| formula | symmetry | case | method | remark | heat of formation [eV atom⁻¹] | observed |
|---|---|---|---|---|---|---|
| BaLaSi4 | P6/mmm | - | PW91 | doubtful: it includes the strain energy of another functional's geometry | -0.5 | - |
| orthorhombic ordered In0.5Ga0.25Al0.25Sb0.5As0.5 | Pmm2 | 2/2 superlattice | GGA-PBEsol | - | -0.2 | - |
| P-Ti3AlC | - | - | GGA-PBEsol | - | -0.6 | - |
| trigonal ordered Hf0.5Ti0.5NbCN | P3m1 | 1/1 superlattice | PET-OMAD-S (machine-learned potential) | - | -1.2 | - |
| monoclinic ordered Mg0.5Cd0.5SiAsP | C2 | 1/1 superlattice | GGA-PBEsol | - | -0.2 | - |
| orthorhombic ZrIn | Pnma | - | GGA-PBE | doubtful: it includes the strain energy of another functional's geometry | -0.2 | - |
| kesterite Cu2ZnSnSe4 | - | - | PET-MAD-S 1.6 (machine-learned potential) | - | -0.5 | formation enthalpy -391.91 kJ/mol, or -0.50773 eV/atom (298 K, calorimetry from elements) |
| monoclinic ordered Hf0.5Zr0.5Si0.5Ge0.5O4 | P2 | 2/2 superlattice | r²SCAN | doubtful: it includes the strain energy of another functional's geometry | -3.1 | - |
| trigonal Pb2CSn | P3m1 | - | rSCAN | doubtful: it includes the strain energy of another functional's geometry | 0.8 | - |
| tetragonal Ru2Co3Ni3 | P-4m2 | - | GGA-PBEsol | doubtful: it includes the strain energy of another functional's geometry | 0.2 | - |
| trigonal HfCrN2 | P-3m1 | - | r²SCAN | doubtful: it includes the strain energy of another functional's geometry | -1.2 | - |
| HgZnSe2 | P63mc | - | GGA-PBE | - | -0.4 | - |